Calculated properties

| Crystal | Symmetry | System | Theory | Cell parameter a [Å] | Lattice constant c [Å] | Doped-site bond distance d_avg, averaged over the 2 nearest neighbours [Å] | Change in cell volume per atom [%] |
|---|---|---|---|---|---|---|---|
| Li2BaSrH6 | P4/mmm | O substituting for H (site 3 of 3), 8.33% O | DFT-PBEsol | 3.799 | 7.984 | 1.825 | 0.208 |